First-principles data

rev-vdW-DF2 gives Ru(CH2CHCHCH)* on Ru(0001) a net atoms-in-molecules (AIM) charge of the adsorbate of -0.41 e, an adsorption-induced work function shift Δφ for a surface area of 1.02 nm² per adsorbate of -0.72 eV and a top harmonic vibrational frequency of the adsorbed species of 3083 1/cm. rev-vdW-DF2 gives a single Mo adatom on Mo(110) with B preadsorbed at 23.2 × 10¹⁴ atoms/cm² (1.12 nm² cell) a net atoms-in-molecules (AIM) charge of the adsorbate of 0.77 e, an adsorbate-induced work function change of -1.04 eV and a top harmonic vibrational frequency of the adsorbed species of 276 1/cm.